amorphous (ZrO2)0.726(Ta2O5)0.274 by r²SCAN+rVV10 (remark: a learned potential made the glass) => harmonic heat capacity (100 K) 0.146 J/(g K), harmonic heat capacity (150 K) 0.223 J/(g K), harmonic heat capacity (200 K) 0.283 J/(g K), harmonic heat capacity (250 K) 0.329 J/(g K), harmonic heat capacity (300 K) 0.362 J/(g K), harmonic heat capacity (400 K) 0.405 J/(g K)